## NO/t-WSi2(112), Si-terminated surface, slab cell with a surface area of 1.24 nm²
optB88-vdW//rev-vdW-DF2 results
remark: not checked against measurements
mean adsorption energy per adsorbate (negative if bound) (0.8 per nm²): -2.71 eV

## an adlayer of cod on Al-terminated θ-CuAl2(001), 1.46 nm² cell, cod: 1,5-cyclooctadiene
RPBE//rev-vdW-DF2 results
remark: not checked against measurements; lies above a mixture of thinner and denser layers in rev-vdW-DF2
mean adsorption energy per adsorbate (negative if bound) (1.4 per nm²): -0.20 eV
mean adsorption energy per adsorbate (negative if bound) (2.1 per nm²): -0.15 eV

## 1,3-cyclohexadiene adsorbed on Rh(111), 1.01 nm² cell, chd: 1,3-cyclohexadiene
r²SCAN+rVV10//rev-vdW-DF2 results
remark: not checked against measurements; a forced packing, past saturation; the slab's lower magnetic state isn't used
mean adsorption energy per adsorbate (negative if bound) (4.0 per nm²): -1.36 eV

## cycloocta-1,5-diene adlayer on Ir(111), 1.03 nm² cell, cod: 1,5-cyclooctadiene
r²SCAN+rVV10//rev-vdW-DF2 results
remark: not checked against measurements; at best metastable in rev-vdW-DF2; a forced packing, past saturation
mean adsorption energy per adsorbate (negative if bound) (4.8 per nm²): 0.40 eV

## 1,3-cyclohexadiene adsorbed on Ru(10-11), 0.93 nm² cell, chd: 1,3-cyclohexadiene
RPBE//rev-vdW-DF2 results
remark: not checked against measurements
mean adsorption energy per adsorbate (negative if bound) (2.2 per nm²): -0.58 eV
mean adsorption energy per adsorbate (negative if bound) (3.2 per nm²): -0.17 eV

## adlayer of chd on Al-terminated RuAl(100), 1.61 nm² cell, chd: 1,3-cyclohexadiene
r²SCAN+rVV10//rev-vdW-DF2 results
remark: not checked against measurements; a forced packing, past saturation
mean adsorption energy per adsorbate (negative if bound) (3.1 per nm²): -1.19 eV
mean adsorption energy per adsorbate (negative if bound) (4.3 per nm²): -0.38 eV
mean adsorption energy per adsorbate (negative if bound) (5.0 per nm²): 0.06 eV
mean adsorption energy per adsorbate (negative if bound) (5.6 per nm²): 0.46 eV

## (111) facet of NiSi, Ni/Si-terminated, with adsorbed PF3, slab cell with a surface area of 1.16 nm²
RPBE//rev-vdW-DF2 results
remark: not checked against measurements
mean adsorption energy per adsorbate (negative if bound) (0.9 per nm²): -0.30 eV
mean adsorption energy per adsorbate (negative if bound) (1.7 per nm²): -0.27 eV
mean adsorption energy per adsorbate (negative if bound) (2.6 per nm²): -0.27 eV
mean adsorption energy per adsorbate (negative if bound) (3.5 per nm²): -0.15 eV
mean adsorption energy per adsorbate (negative if bound) (4.3 per nm²): 0.00 eV
mean adsorption energy per adsorbate (negative if bound) (5.2 per nm²): 0.24 eV

## NO adsorbate layer on the Si termination of hexagonal MoSi2(10-11), slab cell with a surface area of 1.07 nm²
r²SCAN+rVV10//rev-vdW-DF2 results
remark: not checked against measurements; may be too high, as it was run without spin
mean adsorption energy per adsorbate (negative if bound) (1.9 per nm²): -2.52 eV
mean adsorption energy per adsorbate (negative if bound) (2.8 per nm²): -2.49 eV

## AlCl overlayer on Pt(111), slab cell with a surface area of 1.29 nm²
rev-vdW-DF2 results
remark: not checked against measurements
mean adsorption energy per adsorbate (negative if bound) (0.8 per nm²): -3.89 eV
mean adsorption energy per adsorbate (negative if bound) (3.1 per nm²): -3.87 eV
mean adsorption energy per adsorbate (negative if bound) (4.7 per nm²): -3.85 eV
mean adsorption energy per adsorbate (negative if bound) (6.2 per nm²): -3.82 eV
mean adsorption energy per adsorbate (negative if bound) (7.8 per nm²): -3.77 eV
mean adsorption energy per adsorbate (negative if bound) (10.9 per nm²): -3.29 eV

## overlayer of PF3 on Si-terminated Mo5Si3(110), slab cell with a surface area of 1.01 nm²
optB88-vdW//rev-vdW-DF2 results
remark: not checked against measurements
mean adsorption energy per adsorbate (negative if bound) (1.0 per nm²): -1.23 eV
mean adsorption energy per adsorbate (negative if bound) (2.0 per nm²): -1.24 eV
mean adsorption energy per adsorbate (negative if bound) (3.0 per nm²): -1.24 eV
mean adsorption energy per adsorbate (negative if bound) (4.0 per nm²): -0.98 eV

## (110) facet of NiAl, Al/Ni-terminated, with adsorbed CH3, slab cell with a surface area of 0.94 nm²
rev-vdW-DF2 results
remark: not checked against measurements
mean adsorption energy per adsorbate (negative if bound) (1.1 per nm²): -1.69 eV
mean adsorption energy per adsorbate (negative if bound) (7.5 per nm²): -1.74 eV
mean adsorption energy per adsorbate (negative if bound) (8.5 per nm²): -1.76 eV
mean adsorption energy per adsorbate (negative if bound) (9.6 per nm²): -1.66 eV
mean adsorption energy per adsorbate (negative if bound) (10.7 per nm²): -1.53 eV

## (100) facet of CoSi, Co/Si-terminated, with adsorbed CH3, slab cell with a surface area of 1.17 nm²
r²SCAN+rVV10//rev-vdW-DF2 results
remark: not checked against measurements; the surface itself rearranges; lies above a mixture of thinner and denser layers in rev-vdW-DF2; the slab's lower magnetic state isn't used
mean adsorption energy per adsorbate (negative if bound) (12.8 per nm²): -1.02 eV

## CH3 overlayer on Cu(111), slab cell with a surface area of 0.9 nm²
optB88-vdW//rev-vdW-DF2 results
mean adsorption energy per adsorbate (negative if bound) (1.1 per nm²): -1.55 eV
mean adsorption energy per adsorbate (negative if bound) (3.3 per nm²): -1.57 eV
mean adsorption energy per adsorbate (negative if bound) (4.4 per nm²): -1.57 eV
mean adsorption energy per adsorbate (negative if bound) (5.5 per nm²): -1.56 eV
mean adsorption energy per adsorbate (negative if bound) (6.7 per nm²): -1.55 eV
mean adsorption energy per adsorbate (negative if bound) (7.8 per nm²): -1.56 eV

## an adlayer of CH3 on Si-terminated HfSi(210) (axes b < c < a), 1.07 nm² cell
RPBE//rev-vdW-DF2 results
remark: not checked against measurements; at best metastable in rev-vdW-DF2; a forced packing, past saturation
mean adsorption energy per adsorbate (negative if bound) (13.1 per nm²): -0.44 eV

## layer of ethylbenzene adsorbed on the Mo(111) surface, 1.2 nm² cell, PhEt: ethylbenzene
rev-vdW-DF2 results
remark: not checked against measurements
mean adsorption energy per adsorbate (negative if bound) (0.8 per nm²): -2.04 eV
mean adsorption energy per adsorbate (negative if bound) (1.7 per nm²): -1.91 eV
mean adsorption energy per adsorbate (negative if bound) (2.5 per nm²): -1.80 eV
mean adsorption energy per adsorbate (negative if bound) (3.3 per nm²): -1.27 eV